Simulation summary

Formula	Space group	System	Theory	Remark	Result
hydroxylated (101) face of α-cristobalite SiO2 with 4.9 OH nm⁻² present as single silanols	-	band of the symmetric N-C stretch of CH3 bonded to N (2 modes per cell) at the reacting site after the step O-H* + HfCp(NMe2)3 → O-Hf(C5H5)(NMe2)2* + HNMe2, simulation cell of 1.6 nm²	DFT-PBEsol	such values missed their lab check in r2SCAN+rVV10; the product may have lower forms	intensity-weighted average harmonic wavenumber 938 cm⁻¹
otherwise H-covered Si(110)	-	band of the antisymmetric deformation of SiH3 bonded to Si (2 modes per cell) at the reacting site after the step SiH3CH3(g) → SiH3* + CH3* (at two bonded surface atoms (bare Si and bare Si)), 1.3 nm² cell	rev-vdW-DF2	the product may have lower forms	intensity-weighted average harmonic wavenumber 907 cm⁻¹
β-phase Si3N4 (0001) surface with areal densities of 6.0 NH2/nm² and 6.0 NH/nm²	-	band of the Si-N stretch of NH2 bonded to Si (mixed with the motion of the slab's own bonds; 4 modes per cell) at the reacting site before the step N-H* + HfCl4 → N-HfCl3* + HCl, simulation cell of 1.5 nm²	rev-vdW-DF2	such values missed their lab check in r2SCAN+rVV10	intensity-weighted average harmonic wavenumber 811 cm⁻¹
cubic Y2O3	Ia-3	nitrogen on the oxygen site paired with aluminum on the yttrium site, charge 0, C1 symmetry, local vibrational mode: the highest of 2	PBEsol at r2SCAN's lattice	its lab check passed, but had no case like this; may lie within the host's longitudinal optical band	harmonic vibrational frequency 616 cm⁻¹
amorphous InGaZnO4 surface with 6.9 OH groups per nm²	-	band of the C-C stretch of CH3 bonded to C (mixed with the rock of CH3 bonded to C; antisymmetric N-C stretch of CH2 bonded to C and N; the higher in wavenumber of 2 such; one mode per cell) at the reacting site before the step O-SiH2(NEt2)* + H2O → O-SiH2(OH)* + HNEt2 (earlier: SiH2(NEt2)2 binds at O-H and loses NEt2 as HNEt2), simulation cell of 1.2 nm²	rev-vdW-DF2	such values missed their lab check in r2SCAN+rVV10; one small patch, and a learned potential made the glass	harmonic frequency 1045 cm⁻¹
clean (0001) face of α-phase Al2O3	-	band of the symmetric Si-C stretch of CH3 bonded to Si (mixed with the Al-O stretch of O bonded to three Al and Si; one mode per cell) at the reacting site after the step SiMe3Cl → SiMe3* + Cl*, simulation cell of 1.4 nm²	rev-vdW-DF2	such values missed their lab check in r2SCAN+rVV10; other bonds also changed, which the equation doesn't show; the product may have lower forms; less sure, as it couples to atoms that were held	harmonic frequency 622 cm⁻¹
4H-SiC	-	oxygen on the carbon site paired with boron on the silicon site, 4H polytype, charge +1, Cs symmetry, local vibrational mode: the 2nd highest of 2, mostly of atoms other than the defect's B and O, in a phonon gap	RPBE at r2SCAN's lattice	its lab check passed, but had no case like this	harmonic vibrational frequency 696 cm⁻¹
bare Mo(110)	-	band of the torsion of CH3 bonded to three Mo (one mode per cell) at the reacting site before the step Me* → CH2* + H* (earlier: Me is adsorbed alone), 1.1 nm² cell	r2SCAN+rVV10	such values missed their lab check in r2SCAN+rVV10	harmonic frequency 462 cm⁻¹; harmonic wavenumber with deuterium substituted for hydrogen 328 cm⁻¹
hydroxylated (-111)-oriented monoclinic HfO2 surface with 2.3 × 10¹⁴ terminal and 2.3 × 10¹⁴ bridging OH per cm²	-	band of the bend of OH bonded to Hf (one mode per cell) at the reacting site before the step O-H* + InMe3 → O-InMe2* + CH4, simulation cell of 1.3 nm²	r2SCAN+rVV10	such values missed their lab check in r2SCAN+rVV10	harmonic frequency 689 cm⁻¹